Calculated properties

| formula | symmetry | system | functional | result |
|---|---|---|---|---|
| SnBSe3 | P1, no. 1 | 600 K | r2SCAN+rVV10 | median speed of heat-carrying phonons along the lowest-κ direction 1.1 km/s; median phonon scattering time for heat-carrying modes in the direction of poorest heat conduction 8.8 ps |
| ordered WSe1.5S0.5 | P-6m2, no. 187 | 600 K | r2SCAN+rVV10 | median speed of heat-carrying phonons along the lowest-κ direction 1.3 km/s; median phonon scattering time for heat-carrying modes in the direction of poorest heat conduction 74 ps |
| Pb2Bi2Te5 | P-3m1 | at 300 K | r2SCAN+rVV10 | median group speed of heat-carrying modes in the direction of best heat conduction 0.77 km/s; median heat-carrier lifetime in the most thermally conductive direction 16 ps |
| LaYO2Te | I4mm, no. 107 | 300 K | r2SCAN meta-GGA | median speed of heat-carrying phonons along the lowest-κ direction 2.2 km/s; median phonon scattering time for heat-carrying modes in the direction of poorest heat conduction 14 ps |
| MgSn(PO4)2 | C2/m | at 300 K | r2SCAN meta-GGA | median speed of heat-carrying phonons along the lowest-κ direction 2.0 km/s; median phonon scattering time for heat-carrying modes in the direction of poorest heat conduction 8.1 ps |
| La2CuZnAs2O2 | P-4m2, no. 115 | 300 K | r2SCAN meta-GGA | median speed of heat-carrying phonons along the lowest-κ direction 1.6 km/s; median phonon scattering time for heat-carrying modes in the direction of poorest heat conduction 23 ps |
| KBe2(BO3)F2 | R32, no. 155 | 300 K | r2SCAN meta-GGA | median speed of heat-carrying phonons along the lowest-κ direction 1.7 km/s; median phonon scattering time for heat-carrying modes in the direction of poorest heat conduction 2.0 ps |
| CuMg2O3 | C2/m, no. 12 | 300 K | r2SCAN meta-GGA | median speed of heat-carrying phonons along the lowest-κ direction 2.9 km/s; median phonon scattering time for heat-carrying modes in the direction of poorest heat conduction 11 ps |